DFT results

r2SCAN+rVV10 run on fully oxygen-covered TiN(111), with the O adatoms extending the N sublattice and a third of them carrying H, F atom (bonded to C; one of 6 alike) of intact adsorbed hexafluoroacetylacetone (enol), coverage 1.08 per nm² (remark: an idealized termination; a bond of the surface opens) finished: F–C bond length = 1.35 Å, height along the surface normal, measured from the adsorbate-free slab's topmost heavy atom = 3.2 Å
PBEsol on rescaled r2SCAN geometries run on Ag (Fm-3m), free-standing 0.95 nm thick (111) film, 4 atomic layers, 300 K, current along [10-1] (remark: not checked against measurements) finished: ballistic conductance per unit width = 11.6 G₀/nm, ballistic Landauer conductance per cross-sectional area G/A = 0.959 ×10¹⁵ S/m², ballistic G/A as a fraction of the bulk value = 1.04, fraction of bulk conductivity at the same constant scattering time = 0.984